## TaSnC2 [P6_3mc, #186]
PET-MAD-S 1.6 (machine-learned potential) results
enthalpy of formation: 0.36 eV atom⁻¹

## In4AsPSb2 [P222, #16], 3 + 3 superlattice
PBE results
enthalpy of formation: -0.15 eV atom⁻¹

## In4Al2PNSb4 [P-4m2, #115], 1 + 1 superlattice
LDA results
density of states N(E) averaged over approximately E_F ± 0.4 eV: 0.136 states/eV per atom

## indium monoselenide (InSe), 2D sheet, two layers, turned 180°, Se over Se
HSEsol results
calculated energy gap: 1.91 eV

## ZrNbCN [P4mm, #99], 2 + 2 superlattice
PET-OMAD-S (machine-learned potential) results
bulk modulus K: 248 GPa

## zinc-blende aluminum arsenide
LDA results
enthalpy of formation: -0.50 eV atom⁻¹
observed: formation enthalpy = -27.8 kcal/mol (298 K)

## IrPd [Pmmn, #59], 2 + 2 superlattice
PBEsol results
enthalpy of formation: 0.06 eV atom⁻¹

## TaSTe, 2D sheet, two layers, turned 180°, S over S
PBE+D3(BJ) results
cell parameter a: 3.483 Å
mean NN distance: 2.577 Å
distance between the outermost atomic planes: 9.720 Å
distance between the centres of the two layers: 6.344 Å

## TiAlW4 [Cmmm, #65], 1 + 1 superlattice
EAM (force field) results
G_VRH: 79.91 GPa
isotropic Young's modulus in the Voigt–Reuss–Hill (VRH) scheme: 208.1 GPa

## PtSe2, sheet, two layers, parallel, Se over a deeper Se
LDA results
electron affinity χ: 4.80 eV

## InAlNSb [P3m1]
PBE results
density of states N(E) averaged over approximately E_F ± 0.4 eV: 0.224 states/eV per atom

## MoSTe, 2D sheet, two layers, turned 180°, Te over Mo
PBE+D3(BJ)-ATM results
remark: doubtful
work function φ: 5.86 eV